Calculated properties

rhombohedral AgCl6Na2Sb (R3), neutral O interstitial (O_i), 40-atom host supercell, chemical potentials taken from the elemental phases by optB88-vdW (remark: doubtful: it includes the strain energy of another functional's geometry) => ΔE_f 0.49 eV
tetragonal Co2GeLa2Si (P4mm) by r2SCAN+rVV10 => D(E) averaged from about 0.4 eV below to about 0.4 eV above E_F 0.655 states/eV per atom, spin polarisation in the vicinity of the Fermi level 5.08 %, largest local spin magnetic moment μ_spin 0.744 μ_B